Calculated properties

1. monoclinic sodium telluride Na2Te5 in C2/m: HSE06 Na-site bond length averaged over the 10 nearest neighbours 3.688 Å